DFT results

Crystal; Case; Theory; Remark; Result
Mo(CH3NCH2) adsorbate on a Mo/Si-terminated (110) slab of tetragonal MoSi2; -; rev-vdW-DF2; this method missed its lab check; formation energy (against Mo(s), CH4(g), NH3(g) and H2(g)) 2.87 eV
(101)-oriented alpha-cristobalite SiO2 with 4.9 Q3 Si-OH surface sites per nm²; "band of the Si-O stretch of O bonded to Hf and Si (mixed with the Hf-O stretch of O bonded to Hf and Si; motion of the slab's own bonds; one mode per cell) at the reacting site after the step O-Hf(C5H5)(NMe2)2* → O-HfH(C5H5)(NMe2)* + MeN=CH2 (earlier: HfCp(NMe2)3 binds at O-H and loses NMe2 as HNMe2), computational cell 1.6 nm² in area"; PBEsol; "not checked against measurements; the product may have lower forms; rough, from few k-points"; infrared intensity (per cell, summed over both in-plane directions) 150 km/mol
amorphous HfO2 with 6.7 OH per nm²; "reaction O-H* + Hf(NMe2)4 → O-Hf(NMe2)3* + HNMe2 (Hf(NMe2)4 = tetrakis(dimethylamido)hafnium) at a full inhibitor layer of methanesulfonic acid (bound by MeSO3H + OH* → CH3SO3* + H2O; 4.2 per nm²), less one molecule per cell,, 1.19 nm² cell"; rev-vdW-DF2//r²SCAN+rVV10; "not checked against measurements; one patch of a glass that a learned potential made; the reference layer relaxed to a lower form; the separated products may be too high"; reaction energy (from the separated reactants to the separated products) -0.67 eV
Ru(hfac)2 adsorbed on Ru(0001); hfac: hexafluoroacetylacetonate; r²SCAN+rVV10//rev-vdW-DF2; the same calculation in rev-vdW-DF2 missed its lab check; formation energy (against Ru(s), H2O(g), CH4(g), HF(g) and H2(g)) 16.81 eV
one CH4 molecule on free-standing nanoporous monolayer h-BN (one six-atom ring removed, 6 rim atoms each terminated by one H); -; transition-state theory on r²SCAN+rVV10; "not checked against measurements; rough, by a factor of ten or more; no tunnelling"; "log10 of the rate of crossing the barrier through the sheet in s⁻¹ (per opening, from the gas at 1 bar, 25 °C) -29.6; log10 of the prefactor for crossing the barrier through the sheet in s⁻¹ (per opening, from the gas at 1 bar, 25 °C) 3.2; log10 of the rate of crossing the barrier through the sheet in s⁻¹ (per opening, from the gas at 1 bar, 400 °C) -10.3; log10 of the prefactor for crossing the barrier through the sheet in s⁻¹ (per opening, from the gas at 1 bar, 400 °C) 4.3"
amorphous Al2O3 with 7.2 × 10¹⁴ F atoms/cm²; reaction F* + aniline → NHPh* + HF, 10 Pa gas pressure, 1.11 nm² cell; transition-state theory on HSE06-D3(BJ)//r²SCAN+rVV10; "r2SCAN+rVV10 missed its lab check on sticking probabilities; includes a rearrangement of the surface; one patch of a glass that a learned potential made; the slab has a lower form"; "Arrhenius activation energy of the reaction from the adsorbed state (250 °C) 2.15 eV; log10 of the rate constant of the reaction from the adsorbed state in s⁻¹ (250 °C) -7.8"
TiN(111) with a full O layer on the sites of the next N layer and one third of the O terminated by H, versus amorphous SiO2 (4.1 OH/nm²); initial uptake of (cyclopentadienyl)trimethoxohafnium with no inhibitor, gas-phase precursor at a pressure of 10 Pa; transition-state theory on rev-vdW-DF2//r²SCAN+rVV10 (no better than guessing on published processes); "this method missed its lab check on sticking probabilities; first steps on ideal surfaces, not a film's selectivity; one patch of a glass that a learned potential made; the slab has a lower form; this approach missed its lab check on selectivity; uptake on oxidised TiN may be too high"; "log10 of the uptake rate on oxidised TiN over that on SiO2 (150 °C) 0.0; log10 of the uptake rate on oxidised TiN over that on SiO2 (250 °C) 0.3; log10 of the uptake rate on oxidised TiN over that on SiO2 (350 °C) 1.6"
low-density a-InGaZnO4 model with ρ = 4.75 g·cm⁻³; "O atom (bonded to 4 Zn; 3.39 Å from the defect) at an O vacancy (charge 0; the missing O was bonded to 1 In and 3 Zn; nearest metals Zn at 1.6 Å, In at 1.6 Å, Zn at 2.3 Å, Zn at 3.0 Å and Zn at 3.1 Å)"; LAK on r²SCAN geometries; "such values missed their lab check; a learned potential made the glass; includes a lasting rearrangement of the glass"; quadrupole coupling C_Q of ¹⁷O -2.17 MHz